Relaxed structures from a DFT study of interstitial H near the interface of SiO2 on the polar faces of 4H-SiC (model 3)

They can include metastable forms and reference structures, such as a clean host or a free molecule. Learned potentials proposed many of the starting structures, and made any amorphous part.

A periodic cell (C91H9O62Si119, charge -1), relaxed in r2SCAN:
281
Lattice="11.0972 0 0 -0.4268 11.089 0 -0.2774 0.1456 26.3739" pbc="T T T"
C 4.114 4.47 0.595
C 3.279 7.462 0.566
C 0.015 0.027 0.722
C 8.008 0.766 0.675
C 5.012 1.507 0.707
C 1.938 2.158 0.733
C 10.112 2.997 0.719
C 7.116 3.726 0.706
C 1.143 5.202 0.732
C 5.499 9.635 0.682
C 9.28 5.959 0.802
C 6.309 6.691 0.766
C 0.325 8.148 0.765
C 8.475 8.922 0.818
C 2.404 10.39 0.828
Si 3.698 2.732 1.224
Si 2.859 5.72 1.244
Si 9.751 1.246 1.256
Si 6.719 2 1.324
Si 0.711 3.479 1.319
Si 8.832 4.228 1.316
Si 5.838 4.96 1.301
Si 5.008 7.925 1.288
Si 2.022 8.633 1.344
Si 10.188 9.41 1.342
Si 4.178 10.865 1.28
Si -0.118 6.437 1.356
Si 8.015 7.192 1.368
Si 7.177 10.144 1.351
Si 1.603 0.518 1.598
C 9.715 1.26 3.189
C 6.711 2 3.21
C 3.704 2.744 3.159
C 0.733 3.483 3.218
C 8.842 4.22 3.216
C 5.843 4.963 3.196
C 2.872 5.714 3.166
C -0.11 6.443 3.245
C 4.996 7.925 3.193
C 2.026 8.647 3.241
C 10.154 9.404 3.245
C 7.152 10.144 3.234
C 4.153 10.871 3.198
C 7.997 7.185 3.251
C 1.596 0.525 3.392
Si 6.289 0.276 3.845
Si 8.426 2.493 3.832
Si 5.419 3.239 3.817
Si 2.443 3.987 3.817
Si 7.561 5.454 3.843
Si 4.569 6.201 3.825
Si 6.711 8.415 3.847
Si 3.325 1.031 3.875
Si 0.296 1.777 3.893
Si 10.551 4.721 3.853
Si 1.598 6.928 3.858
Si 9.709 7.679 3.87
Si 3.727 9.152 3.851
Si 0.745 9.865 3.918
Si 8.865 10.633 3.857
C 6.287 0.281 5.742
C 8.425 2.5 5.735
C 5.427 3.245 5.72
C 2.448 3.991 5.727
C 7.563 5.46 5.741
C 4.573 6.206 5.727
C 6.707 8.417 5.745
C 3.313 1.034 5.765
C 0.307 1.778 5.778
C 10.559 4.729 5.752
C 1.598 6.941 5.757
C 9.707 7.685 5.766
C 3.724 9.162 5.752
C 0.744 9.889 5.802
C 8.857 10.636 5.757
Si 6.71 2.012 6.348
Si 1.595 0.542 6.397
Si 9.701 1.274 6.38
Si 3.725 2.764 6.366
Si 0.744 3.505 6.382
Si 8.851 4.232 6.359
Si 5.851 4.973 6.351
Si 2.873 5.712 6.373
Si -0.108 6.456 6.386
Si 7.995 7.189 6.367
Si 5 7.927 6.37
Si 2.025 8.66 6.403
Si 10.13 9.405 6.407
Si 7.144 10.138 6.369
Si 4.157 10.884 6.379
C 6.709 2.017 8.233
C 8.86 4.244 8.242
C 5.849 4.982 8.239
C 1.591 0.55 8.294
C 9.704 1.277 8.259
C 3.719 2.769 8.25
C 0.748 3.51 8.275
C 2.869 5.721 8.267
C -0.103 6.471 8.281
C 8.002 7.199 8.255
C 4.997 7.93 8.261
C 2.021 8.672 8.297
C 10.133 9.415 8.302
C 7.145 10.137 8.259
C 4.149 10.888 8.264
Si 7.144 3.752 8.841
Si 10.976 0.055 8.932
Si 7.996 0.78 8.865
Si 4.991 1.535 8.872
Si 2.026 2.281 8.921
Si 10.134 3.001 8.881
Si 4.139 4.487 8.892
Si 1.168 5.237 8.919
Si 9.288 5.977 8.889
Si 6.295 6.71 8.873
Si 3.293 7.437 8.925
Si 8.431 8.913 8.924
Si 5.432 9.655 8.887
Si 2.444 10.4 8.918
Si 0.316 8.193 8.95
C 7.989 0.776 10.737
C 7.15 3.762 10.705
C 10.968 0.069 10.844
C 4.981 1.542 10.755
C 2.028 2.296 10.832
C 10.135 2.999 10.762
C 4.132 4.495 10.785
C 1.163 5.248 10.822
C 9.306 5.989 10.778
C 6.304 6.72 10.752
C 3.285 7.439 10.837
C 8.441 8.91 10.839
C 5.429 9.655 10.772
C 2.44 10.413 10.813
C 0.322 8.213 10.873
Si 6.709 2.03 11.288
Si 8.869 4.253 11.328
Si 5.861 4.992 11.317
Si 1.59 0.568 11.446
Si 9.653 1.299 11.435
Si 0.723 3.525 11.428
Si 8.009 7.165 11.449
Si 5.01 7.925 11.402
Si 7.14 10.146 11.394
Si 4.158 10.901 11.394
Si 3.746 2.787 11.473
Si 2.86 5.71 11.488
Si -0.099 6.484 11.484
Si 2.036 8.705 11.5
Si 10.135 9.444 11.524
C 6.703 2.017 13.095
C 5.843 5.003 13.13
C 8.896 4.272 13.153
C 1.589 0.608 13.328
C 0.692 3.54 13.309
C 5.016 7.898 13.275
C 7.127 10.13 13.266
C 4.178 10.906 13.273
C 9.6 1.316 13.358
C 3.777 2.8 13.449
C 2.857 5.694 13.446
C -0.073 6.503 13.411
C 8.014 7.127 13.377
C 2.07 8.742 13.432
C 10.14 9.477 13.485
Si 6.311 0.355 13.78
Si 3.346 1.044 13.919
Si 0.223 1.817 13.858
Si 8.268 2.67 13.873
Si 5.633 3.317 13.898
Si 10.495 4.78 13.936
Si 7.52 5.28 13.898
Si 4.625 6.155 13.889
Si 6.727 8.374 13.858
Si 9.702 7.702 14.034
Si 3.845 9.188 13.968
Si 8.764 10.68 14.008
Si 2.375 3.934 14.055
Si 1.649 7.017 14.057
Si 0.794 10.012 14.075
C 7.144 3.742 15.12
O 6.445 0.598 15.39
O 3.405 0.873 15.539
O 0.064 1.905 15.469
O 4.862 5.944 15.491
H 9.683 7.68 15.516
O 6.696 8.298 15.48
O 10.174 4.856 15.57
O 4.225 9.211 15.588
O 8.448 10.708 15.639
O 2.038 3.656 15.684
O 1.813 7.232 15.684
O 0.998 10.268 15.716
H 7.142 3.738 16.205
Si 0.996 2.678 16.54
Si 5.537 8.802 16.503
Si 7.109 11.16 16.468
Si 2.388 0.192 16.599
Si 4.733 6.072 17.103
Si 10.505 4.925 17.169
Si 1.896 6.778 17.245
O 1.684 1.466 17.338
O 6.292 10.009 17.284
O 7.938 1.28 17.439
O 0.006 3.463 17.545
O 0.606 5.91 17.479
O 3.192 5.864 17.495
O 5.161 7.59 17.477
O 5.581 4.925 17.822
O 2.727 10.557 17.797
O 9.368 5.506 18.161
O 1.867 7.882 18.421
Si 7.663 1.756 18.949
O 7.143 3.278 19.028
Si 5.824 4.214 19.272
O 10.551 7.7 19.424
Si 2.607 10.576 19.419
O 6.581 0.751 19.627
O 4.592 3.193 19.606
Si 9.579 6.382 19.56
Si 0.947 8.261 19.721
O 9.057 1.615 19.772
O 1.176 9.878 19.826
O 3.837 9.66 19.898
O 3.107 1.001 20.013
O 8.142 6.919 19.98
O 5.693 7.739 20.209
O 5.999 5.316 20.398
O 10.315 5.384 20.621
Si 3.957 2.2 20.72
Si 4.834 8.878 20.927
Si 6.835 6.68 20.967
Si 6.338 0.576 21.23
O 1.405 7.66 21.165
Si 9.097 1.701 21.385
O 5.088 1.5 21.641
O 5.661 10.128 21.619
O 3.1 3.077 21.756
O 9.458 3.19 21.822
O 7.654 1.198 21.957
Si 10.419 4.475 21.951
O 3.856 8.183 22.031
O 10.169 0.706 22.062
O 7.626 5.616 22.115
O 2.849 5.721 22.072
O 6.85 7.868 22.223
O 0.826 4.023 22.27
Si 2.538 7.302 22.267
Si 2.386 4.254 22.57
O 8.782 9.558 23.004
O 9.956 5.252 23.289
Si 7.685 8.441 23.434
Si 9.474 10.944 23.401
Si 8.436 5.772 23.468
O 2.087 7.576 23.848
O 8.598 7.27 24.072
O -0.171 10.92 24.127
O 2.731 4.19 24.178
O 8.937 0.493 24.53
O 5.293 4.002 24.639
O 6.685 8.897 24.632
O 6.205 0.158 24.714
O 7.361 2.463 24.661
O 7.744 4.995 24.697
O 4.063 9.043 24.669
O 4.156 6.356 24.761
Si 3.235 7.685 25.028
Si 3.949 4.772 25.093
Si 7.551 0.966 25.191
Si 6.788 3.844 25.231
Si 5.416 9.732 25.201
Si 0.807 0.356 25.539
O 1.34 1.937 25.683
O 1.746 10.531 25.773
H 4.749 1.632 25.983
H 9.863 3.181 25.995
H 0.804 5.345 26.007
H 6.091 6.846 26.046
H 0.049 8.276 26.039
H 9.011 6.157 26.087
H 8.215 9.045 26.101

A periodic cell (C91H9O62Si119, charge +1), relaxed in r2SCAN:
281
Lattice="11.0972 0 0 -0.4268 11.089 0 -0.2774 0.1456 26.3739" pbc="T T T"
C 4.138 4.494 0.616
C 3.35 7.5 0.573
C 0.065 0.069 0.696
C 8.052 0.817 0.68
C 5.047 1.546 0.72
C 10.156 3.031 0.724
C 7.152 3.787 0.68
C 1.184 5.236 0.736
C 5.53 9.694 0.74
C 1.984 2.198 0.757
C 9.316 5.975 0.793
C 6.332 6.731 0.772
C 0.406 8.173 0.795
C 2.449 10.425 0.833
C 8.502 8.963 1.099
Si 9.797 1.284 1.268
Si 6.75 2.054 1.325
Si 3.735 2.764 1.264
Si 0.752 3.514 1.337
Si 8.868 4.249 1.329
Si 5.86 4.992 1.313
Si 2.899 5.752 1.261
Si 5.048 7.968 1.326
Si 10.286 9.456 1.306
Si 4.206 10.918 1.315
Si -0.076 6.464 1.362
Si 8.036 7.169 1.382
Si 2.093 8.666 1.37
Si 7.178 10.238 1.406
Si 1.649 0.553 1.606
C 9.752 1.285 3.192
C 6.743 2.037 3.209
C 3.735 2.77 3.181
C 0.766 3.51 3.228
C 8.872 4.242 3.219
C 5.871 4.988 3.201
C 2.904 5.744 3.175
C -0.08 6.467 3.244
C 5.032 7.955 3.214
C 10.163 9.423 3.243
C 4.18 10.905 3.218
C 8.027 7.212 3.271
C 2.07 8.675 3.255
C 7.185 10.18 3.28
C 1.626 0.55 3.396
Si 8.458 2.516 3.846
Si 5.448 3.266 3.836
Si 2.475 4.014 3.837
Si 4.599 6.226 3.845
Si 6.305 0.323 3.87
Si 3.353 1.059 3.901
Si 0.329 1.804 3.908
Si 10.583 4.744 3.867
Si 7.585 5.46 3.858
Si 1.63 6.952 3.872
Si 9.744 7.693 3.884
Si 6.736 8.441 3.876
Si 3.763 9.182 3.88
Si 0.791 9.893 3.921
Si 8.899 10.67 3.881
C 8.454 2.517 5.74
C 5.456 3.263 5.73
C 2.477 4.01 5.737
C 7.592 5.479 5.746
C 4.601 6.225 5.737
C 6.315 0.303 5.755
C 3.338 1.052 5.779
C 0.336 1.796 5.785
C 10.587 4.747 5.757
C 1.627 6.958 5.762
C 9.736 7.704 5.77
C 6.737 8.436 5.759
C 3.754 9.182 5.767
C 0.767 9.905 5.8
C 8.889 10.655 5.768
Si 1.621 0.561 6.412
Si 9.731 1.293 6.397
Si 6.74 2.033 6.368
Si 3.753 2.781 6.384
Si 0.773 3.522 6.395
Si 8.882 4.247 6.371
Si 5.876 4.99 6.366
Si 2.901 5.729 6.387
Si -0.078 6.471 6.398
Si 8.024 7.206 6.382
Si 5.026 7.943 6.389
Si 2.053 8.675 6.415
Si 10.158 9.421 6.423
Si 7.173 10.159 6.387
Si 4.182 10.902 6.401
C 6.734 2.024 8.244
C 8.885 4.253 8.247
C 5.876 4.991 8.245
C 1.616 0.557 8.303
C 9.73 1.285 8.268
C 3.746 2.778 8.261
C 0.774 3.518 8.28
C 2.894 5.731 8.272
C -0.078 6.482 8.283
C 8.029 7.209 8.259
C 5.023 7.942 8.27
C 2.045 8.684 8.301
C 10.159 9.426 8.309
C 7.173 10.149 8.268
C 4.175 10.9 8.276
Si -0.095 0.063 8.948
Si 8.023 0.79 8.882
Si 5.016 1.543 8.892
Si 2.052 2.288 8.933
Si 10.16 3.008 8.891
Si 7.169 3.758 8.852
Si 4.163 4.495 8.902
Si 1.19 5.244 8.923
Si 9.313 5.984 8.894
Si 6.321 6.718 8.881
Si 3.317 7.447 8.932
Si 8.457 8.922 8.936
Si 5.458 9.667 8.899
Si 2.47 10.409 8.933
Si 0.342 8.202 8.96
C 7.171 3.758 10.712
C 8.014 0.776 10.752
C 5.005 1.541 10.774
C 2.054 2.295 10.839
C 10.158 2.997 10.767
C 4.153 4.496 10.79
C 1.179 5.247 10.816
C 9.327 5.988 10.774
C 6.328 6.721 10.753
C 3.306 7.443 10.835
C 8.465 8.913 10.846
C 5.455 9.662 10.779
C 2.466 10.414 10.826
C -0.103 0.071 10.857
C 0.346 8.216 10.879
Si 6.731 2.026 11.31
Si 8.889 4.252 11.326
Si 5.884 4.99 11.317
Si 0.747 3.522 11.429
Si 8.034 7.164 11.447
Si 5.033 7.932 11.394
Si 7.165 10.146 11.41
Si 4.183 10.897 11.418
Si 1.617 0.567 11.462
Si 9.677 1.298 11.451
Si 3.77 2.786 11.487
Si 2.871 5.711 11.477
Si -0.079 6.484 11.48
Si 2.06 8.706 11.511
Si 10.159 9.444 11.536
C 6.723 2.003 13.121
C 8.913 4.263 13.145
C 5.864 4.997 13.13
C 1.616 0.6 13.344
C 0.716 3.529 13.307
C 5.038 7.899 13.256
C 7.15 10.118 13.285
C 4.202 10.889 13.305
C 9.623 1.308 13.379
C 2.858 5.692 13.42
C -0.059 6.496 13.399
C 8.038 7.118 13.365
C 2.091 8.734 13.445
C 3.8 2.792 13.466
C 10.163 9.47 13.498
Si 6.334 0.339 13.811
Si 4.623 6.16 13.823
Si 3.372 1.033 13.945
Si 0.25 1.808 13.868
Si 8.293 2.665 13.881
Si 5.656 3.314 13.911
Si 10.517 4.768 13.907
Si 7.543 5.279 13.892
Si 6.75 8.355 13.851
Si 9.72 7.692 14.032
Si 3.868 9.161 13.992
Si 8.786 10.668 14.03
Si 2.397 3.932 14.051
Si 1.652 7.011 14.05
Si 0.815 10.004 14.091
C 7.175 3.745 15.121
O 6.461 0.547 15.432
O 4.77 6.006 15.425
O 0.108 1.893 15.481
O 10.202 4.825 15.538
H 9.698 7.654 15.514
O 6.727 8.22 15.473
O 3.437 0.84 15.569
O 4.245 9.098 15.627
O 2.068 3.667 15.688
O 1.758 7.226 15.688
O 1.014 10.259 15.737
O 8.463 10.671 15.666
H 7.177 3.738 16.206
Si 1.04 2.675 16.541
Si 5.572 8.669 16.515
Si 7.111 11.066 16.5
Si 2.401 0.179 16.622
Si 4.647 5.979 17.014
Si 10.505 4.892 17.125
Si 1.827 6.799 17.25
O 6.305 9.89 17.303
O 1.728 1.473 17.359
O 7.916 1.139 17.547
O 0.043 3.462 17.543
O 5.277 4.564 17.47
O 0.531 5.941 17.508
O 3.131 5.91 17.514
O 5.274 7.412 17.505
O 2.696 10.526 17.85
O 9.307 5.45 18.071
O 1.794 7.863 18.473
O 6.887 3.175 18.942
Si 7.543 1.699 18.994
Si 5.52 4.031 18.973
Si 9.561 6.287 19.465
O 10.463 7.657 19.469
Si 2.562 10.514 19.463
O 4.325 3.144 19.604
O 6.51 0.7 19.758
O 5.655 5.424 19.766
Si 0.87 8.214 19.77
O 8.903 1.811 19.871
O 8.08 6.701 19.942
O 3.848 9.626 19.938
O 1.143 9.817 19.901
O 3.003 0.908 20.128
O 10.314 5.253 20.479
Si 6.618 6.42 20.565
O 5.892 7.863 20.643
Si 3.747 2.187 20.786
Si 4.782 8.954 21.076
O 1.304 7.625 21.245
Si 6.224 0.649 21.362
Si 8.953 1.865 21.477
O 4.962 1.602 21.699
O 2.776 3.063 21.754
O 5.547 10.197 21.815
O 6.888 5.512 21.912
O 9.255 3.353 21.998
Si 10.227 4.645 21.966
O 10.124 0.92 22.064
O 7.546 1.285 22.071
O 2.765 5.707 22.139
O 3.789 8.154 22.056
Si 2.467 7.291 22.325
O 0.581 4.297 22.582
Si 2.208 4.277 22.658
O 9.448 5.73 22.905
O 8.894 9.717 23.034
Si 7.846 5.92 23.131
O 7.535 7.5 23.2
Si 9.569 11.141 23.399
O 2.139 7.638 23.927
Si 8.239 8.645 24.044
O -0.056 11.096 24.069
O 2.671 4.168 24.228
H 10.203 7.732 24.388
O 7.492 5.188 24.525
O 9.044 0.633 24.565
O 6.31 0.18 24.702
O 7.445 2.563 24.673
O 5.231 3.887 24.666
O 4.178 6.292 24.748
O 4.407 8.897 24.657
O 9.467 8.044 24.925
Si 3.366 7.679 25.047
Si 3.922 4.724 25.114
O 7.114 9.122 25.118
Si 7.622 1.052 25.194
Si 6.759 3.913 25.203
Si 5.594 9.775 25.306
Si 0.896 0.424 25.529
O 1.419 1.993 25.703
O 1.812 10.565 25.768
H 4.762 1.668 25.996
H 9.908 3.206 26
H 0.855 5.367 26.011
H 9.03 6.135 26.076
H 6.102 6.871 26.052
H 0.19 8.331 26.08

A periodic cell (C91H9O62Si119, charge +1), relaxed in HSE06:
281
Lattice="11.0972 0 0 -0.4268 11.089 0 -0.2774 0.1456 26.3739" pbc="T T T"
C 4.116 4.492 0.607
C 3.283 7.48 0.58
C 11.074 0.036 0.707
C 8.03 0.794 0.681
C 5.024 1.526 0.707
C 10.126 3.021 0.74
C 7.13 3.765 0.681
C 1.156 5.22 0.746
C 5.515 9.648 0.683
C 1.955 2.187 0.751
C 9.297 5.971 0.794
C 6.313 6.711 0.763
C 0.337 8.172 0.801
C 8.521 8.982 0.823
C 2.428 10.404 0.821
Si 9.724 1.31 1.327
Si 6.73 2.035 1.322
Si 3.724 2.76 1.255
Si 8.838 4.253 1.332
Si 5.844 4.983 1.31
Si 2.868 5.739 1.27
Si 5.015 7.939 1.306
Si 4.207 10.884 1.298
Si 0.72 3.509 1.35
Si -0.105 6.447 1.378
Si 8.026 7.199 1.357
Si 2.041 8.643 1.371
Si 7.176 10.184 1.379
Si 10.222 9.383 1.483
Si 1.656 0.536 1.584
C 9.725 1.276 3.214
C 6.724 2.021 3.203
C 3.717 2.759 3.167
C 0.746 3.497 3.23
C 8.851 4.237 3.219
C 5.855 4.978 3.195
C 2.884 5.73 3.176
C 8.014 7.215 3.235
C 5.009 7.94 3.197
C 7.165 10.162 3.243
C 4.167 10.886 3.198
C -0.099 6.457 3.255
C 2.042 8.666 3.251
C 10.175 9.42 3.316
C 1.59 0.531 3.366
Si 5.434 3.256 3.828
Si 2.457 4.004 3.834
Si 7.57 5.474 3.845
Si 4.582 6.215 3.836
Si 6.299 0.298 3.857
Si 3.338 1.045 3.877
Si 0.308 1.796 3.909
Si 8.43 2.516 3.852
Si 10.562 4.735 3.869
Si 1.611 6.941 3.875
Si 9.72 7.68 3.9
Si 6.72 8.429 3.857
Si 3.745 9.165 3.866
Si 8.869 10.651 3.892
Si 0.773 9.877 3.954
C 6.299 0.292 5.74
C 8.435 2.511 5.737
C 5.44 3.253 5.718
C 2.461 4 5.728
C 7.576 5.473 5.733
C 4.586 6.215 5.726
C 6.721 8.426 5.742
C 3.319 1.041 5.756
C 0.322 1.783 5.779
C 10.572 4.737 5.753
C 1.611 6.951 5.76
C 9.719 7.691 5.776
C 3.739 9.171 5.752
C 0.763 9.901 5.815
C 8.867 10.646 5.769
Si 1.609 0.551 6.41
Si 9.713 1.284 6.389
Si 6.721 2.02 6.355
Si 3.738 2.772 6.367
Si 0.758 3.513 6.388
Si 8.863 4.243 6.362
Si 5.863 4.982 6.353
Si 2.888 5.72 6.378
Si -0.094 6.462 6.396
Si 8.005 7.197 6.375
Si 5.013 7.933 6.375
Si 2.043 8.667 6.415
Si 10.143 9.413 6.419
Si 7.153 10.146 6.378
Si 4.168 10.891 6.382
C 6.721 2.017 8.228
C 3.732 2.769 8.242
C 8.873 4.247 8.235
C 5.862 4.983 8.231
C 8.014 7.201 8.249
C 1.605 0.553 8.294
C 9.718 1.279 8.255
C 0.763 3.511 8.269
C 2.883 5.722 8.261
C -0.088 6.473 8.277
C 5.009 7.932 8.255
C 2.036 8.673 8.295
C 10.146 9.418 8.3
C 7.157 10.138 8.255
C 4.161 10.891 8.257
Si 7.156 3.752 8.834
Si 10.989 0.056 8.933
Si 8.009 0.781 8.861
Si 5.003 1.535 8.87
Si 2.041 2.281 8.92
Si 10.147 3.002 8.875
Si 4.152 4.486 8.886
Si 1.182 5.237 8.914
Si 9.3 5.978 8.882
Si 6.308 6.711 8.868
Si 3.307 7.436 8.924
Si 0.331 8.194 8.948
Si 8.444 8.913 8.922
Si 5.444 9.656 8.883
Si 2.458 10.4 8.918
C 8.004 0.768 10.727
C 4.993 1.534 10.747
C 10.149 2.992 10.747
C 7.162 3.755 10.691
C 6.318 6.715 10.738
C -0.114 0.066 10.836
C 2.045 2.289 10.821
C 4.144 4.488 10.773
C 1.176 5.242 10.806
C 9.319 5.984 10.76
C 3.298 7.433 10.826
C 8.456 8.904 10.828
C 5.442 9.649 10.762
C 2.455 10.406 10.805
C 0.337 8.211 10.861
Si 6.722 2.021 11.274
Si 8.881 4.247 11.304
Si 5.874 4.985 11.298
Si 1.606 0.561 11.435
Si 9.666 1.294 11.424
Si 0.739 3.517 11.408
Si 8.023 7.157 11.433
Si 5.023 7.918 11.386
Si 7.154 10.138 11.381
Si 4.171 10.892 11.387
Si 3.761 2.779 11.466
Si 2.872 5.702 11.473
Si -0.086 6.479 11.461
Si 2.05 8.698 11.491
Si 10.15 9.438 11.513
C 6.716 2 13.079
C 8.91 4.259 13.122
C 5.856 4.991 13.109
C 1.607 0.596 13.314
C 9.61 1.307 13.345
C 0.709 3.525 13.284
C 5.029 7.884 13.255
C 7.142 10.112 13.251
C 4.192 10.888 13.266
C 3.797 2.787 13.438
C 2.866 5.681 13.427
C -0.06 6.494 13.376
C 8.028 7.109 13.353
C 2.084 8.729 13.421
C 10.157 9.466 13.468
Si 6.326 0.337 13.761
Si 0.239 1.803 13.834
Si 8.282 2.66 13.845
Si 6.742 8.354 13.831
Si 3.362 1.03 13.909
Si 5.651 3.305 13.874
Si 10.515 4.767 13.882
Si 7.537 5.267 13.866
Si 4.634 6.142 13.854
Si 2.39 3.919 14.031
Si 1.652 7.003 14.03
Si 9.715 7.689 14.005
Si 3.859 9.166 13.955
Si 8.779 10.666 13.987
Si 0.809 10.001 14.061
C 7.163 3.734 15.086
O 6.454 0.559 15.374
O 0.09 1.879 15.443
O 3.423 0.85 15.53
O 10.211 4.843 15.512
O 4.859 5.935 15.463
H 9.697 7.66 15.486
O 6.711 8.254 15.454
O 4.236 9.145 15.582
O 8.46 10.679 15.619
O 2.052 3.642 15.66
O 1.775 7.206 15.665
O 1.017 10.255 15.703
H 7.166 3.728 16.17
Si 7.113 11.099 16.435
Si 1.016 2.658 16.506
Si 5.557 8.744 16.476
Si 2.398 0.179 16.583
Si 10.522 4.896 17.095
Si 4.714 6.048 17.058
Si 1.87 6.768 17.22
O 1.704 1.458 17.322
O 6.305 9.949 17.261
O 7.91 1.197 17.448
O 0.013 3.444 17.501
O 0.592 5.89 17.496
O 3.181 5.882 17.477
O 5.219 7.532 17.488
O 5.511 4.865 17.793
O 2.721 10.549 17.806
O 9.339 5.499 18.03
O 1.841 7.86 18.413
Si 7.607 1.663 18.938
O 7.044 3.173 18.994
Si 5.742 4.108 19.196
Si 9.638 6.292 19.436
O 10.528 7.663 19.425
Si 2.592 10.546 19.417
O 4.485 3.189 19.639
O 6.543 0.682 19.68
Si 0.929 8.23 19.71
O 9.003 1.594 19.76
O 1.174 9.839 19.838
O 3.843 9.633 19.914
O 8.19 6.72 19.988
O 3.082 0.949 20.064
O 6.022 5.221 20.331
O 10.409 5.21 20.382
O 5.883 7.876 20.496
Si 3.867 2.187 20.758
Si 6.792 6.571 20.764
Si 4.789 8.943 21.024
O 1.377 7.637 21.166
Si 6.295 0.6 21.286
Si 9.062 1.689 21.358
O 5.049 1.547 21.668
O 5.598 10.162 21.744
O 2.943 3.048 21.764
O 9.436 3.176 21.802
Si 10.361 4.491 21.819
O 10.144 0.672 21.998
O 7.628 1.218 21.976
O 3.832 8.139 22.04
O 2.807 5.704 22.09
O 7.14 6.416 22.345
Si 2.49 7.283 22.282
O 0.707 4.14 22.428
Si 2.306 4.259 22.609
O 9.639 5.501 22.833
O 8.823 9.632 23.284
Si 8.251 6.003 23.425
Si 9.525 11.078 23.427
O 2.056 7.594 23.857
O -0.084 11.086 24.1
O 2.7 4.196 24.201
O 8.696 7.279 24.3
Si 8.109 8.743 24.43
O 9.063 0.788 24.511
O 7.689 4.978 24.513
O 6.507 8.661 24.546
O 5.255 4.048 24.636
O 7.233 2.46 24.666
O 4.004 9.092 24.693
O 5.963 11.133 24.691
O 4.112 6.38 24.768
Si 3.207 7.71 25.04
Si 3.915 4.799 25.106
Si 7.607 1.008 25.198
Si 6.753 3.881 25.201
Si 5.411 9.687 25.202
Si 1.002 0.47 25.462
O 1.404 2.029 25.7
O 8.599 9.414 25.82
O 1.824 10.574 25.768
H 4.76 1.659 25.983
H 9.867 3.177 26.017
H 0.82 5.36 26.022
H 6.058 6.855 26.043
H 9.047 6.132 26.079
H 0.026 8.333 26.08
H 9.837 10.94 26.16
